Computed values

compound, case, method, remark, result
reorganized amorphous Si3N4 network with fluorine and NH present, "one impact of a neutral 15 eV Ar atom, incident along the normal, aimed at a point 0.1 Å from the middle of the widest gap between the top atoms, on a line that passes 0.24 Å from H 1.7 Å below the top and 0.37 Å from N 2.5 Å below the top, slab at 0 K, depths below the host's highest atom, negative above it", r2SCAN molecular dynamics, "the total energy wasn't well conserved; one trajectory, not a mean; a learned potential made the glass", kinetic energy carried by the projectile 1.3 fs into the trajectory 15.04 eV; kinetic energy carried by the projectile 8.8 fs into the trajectory 14.98 eV; kinetic energy carried by the projectile 16.3 fs into the trajectory 14.04 eV; kinetic energy carried by the projectile 24.3 fs into the trajectory 9.68 eV; kinetic energy carried by the projectile 29.4 fs into the trajectory 6.09 eV; kinetic energy carried by the projectile 36.6 fs into the trajectory 2.89 eV
fluorinated (-111)-oriented surface of monoclinic-phase HfO2 with fluorine at 18.3 atoms per square nanometre, "one impact of a neutral 25 eV Cl atom, incident along the normal, on a line that passes 1.14 Å from F 1.0 Å above the top and 1.30 Å from Hf 0.5 Å below the top, slab at 0 K, depths below the host's highest atom, negative above it", r2SCAN molecular dynamics, "one trajectory, not a mean", kinetic energy carried by the projectile 0.8 fs into the trajectory 25.05 eV; kinetic energy carried by the projectile 6.2 fs into the trajectory 25.06 eV; kinetic energy carried by the projectile 11.6 fs into the trajectory 24.64 eV; kinetic energy carried by the projectile 17.1 fs into the trajectory 21.49 eV; kinetic energy carried by the projectile 23.3 fs into the trajectory 16.54 eV; kinetic energy carried by the projectile 30.4 fs into the trajectory 11.36 eV
clean TiN(100) surface, "one impact of a neutral 5 eV O atom, incident along the normal, aimed at a point 0.1 Å from the highest Ti atom, on a line that passes 0.10 Å from Ti 0.2 Å below the top and 0.10 Å from N 2.2 Å below the top, slab at 0 K, depths below the host's highest atom, negative above it", r2SCAN molecular dynamics, "the total energy wasn't well conserved; one trajectory, not a mean", kinetic energy carried by the projectile 1.1 fs into the trajectory 5.33 eV; kinetic energy carried by the projectile 8.7 fs into the trajectory 6.46 eV; kinetic energy carried by the projectile 15.4 fs into the trajectory 8.60 eV; kinetic energy carried by the projectile 22.5 fs into the trajectory 0.02 eV; kinetic energy carried by the projectile 25.3 fs into the trajectory 4.13 eV; kinetic energy carried by the projectile 33.6 fs into the trajectory 4.66 eV
"Cl-covered W(110) (7.1 Cl nm⁻², added to the bare surface)", "one impact of a neutral 25 eV Ar atom, incident along the normal, aimed at a point 0.1 Å from the highest atom, which is Cl, on a line that passes 0.08 Å from Cl 1.9 Å above the top and 1.30 Å from W 0.1 Å below the top, slab at 0 K, depths below the host's highest atom, negative above it", r2SCAN molecular dynamics, "one trajectory, not a mean", kinetic energy carried by the projectile 1.2 fs into the trajectory 25.01 eV; kinetic energy carried by the projectile 7.1 fs into the trajectory 24.89 eV; kinetic energy carried by the projectile 13.1 fs into the trajectory 23.73 eV; kinetic energy carried by the projectile 19.4 fs into the trajectory 16.88 eV; kinetic energy carried by the projectile 24.2 fs into the trajectory 7.39 eV; kinetic energy carried by the projectile 36 fs into the trajectory 0.14 eV
"Si(100)-(2×1), with one Cl on each dimer atom", "one impact of a neutral 75 eV Ar atom, incident along the normal, aimed at a point 0.1 Å from the middle of the widest gap between the top atoms, on a line that passes 1.90 Å from Si 1.2 Å below the top and 0.15 Å from Si 2.5 Å below the top, slab at 0 K, depths below the host's highest atom, negative above it", r2SCAN molecular dynamics, "one trajectory, not a mean", kinetic energy carried by the projectile 0.7 fs into the trajectory 75.03 eV; kinetic energy carried by the projectile 4.1 fs into the trajectory 74.97 eV; kinetic energy carried by the projectile 7.5 fs into the trajectory 74.66 eV; kinetic energy carried by the projectile 10.9 fs into the trajectory 73.95 eV; kinetic energy carried by the projectile 14.4 fs into the trajectory 73.40 eV; kinetic energy carried by the projectile 17.8 fs into the trajectory 73.65 eV
free-standing SLG, "one impact of a neutral 50 eV Ar atom, incident along the normal, aimed at a point 0.1 Å from the middle of the widest gap between the top atoms, on a line that passes 1.32 Å from C at the top and 1.36 Å from C at the top, slab at 0 K, depths below the host's highest atom, negative above it", r2SCAN molecular dynamics, "one trajectory, not a mean", kinetic energy carried by the projectile 0.8 fs into the trajectory 50.02 eV; kinetic energy carried by the projectile 5 fs into the trajectory 49.55 eV; kinetic energy carried by the projectile 9.3 fs into the trajectory 46.14 eV; kinetic energy carried by the projectile 13.8 fs into the trajectory 33.21 eV; kinetic energy carried by the projectile 16 fs into the trajectory 25.29 eV; kinetic energy carried by the projectile 21.4 fs into the trajectory 10.57 eV
"bare α-quartz SiO2(0001), closed by siloxane bridges", "one impact of a neutral 25 eV Ne atom, incident along the normal, aimed at a point 0.1 Å from the highest Si atom, on a line that passes 1.57 Å from O at the top and 1.51 Å from O 0.1 Å below the top, slab at 0 K, depths below the host's highest atom, negative above it", r2SCAN molecular dynamics, "one trajectory, not a mean", kinetic energy carried by the projectile 36.2 fs into the trajectory 5.75 eV; kinetic energy carried by the projectile 44.9 fs into the trajectory 5.89 eV